| compound | space group | system | method | result |
|---|---|---|---|---|
| Hf3TaRh2 | P4/mmm | (110) surface, 4.6 Å film | optB88-vdW | workfunction 3.60 eV |
| CuAu-ordered copper indium sulfide | P-4m2 | tellurium atom occupying an indium lattice site (Te_In), 1 in 8 | DFT (r2SCAN) | lattice constant a 3.950 Å; c 5.522 Å; average bond length at the dopant site (4 nearest neighbors) 2.745 Å; lattice volume change on a per-atom basis 1.512 % |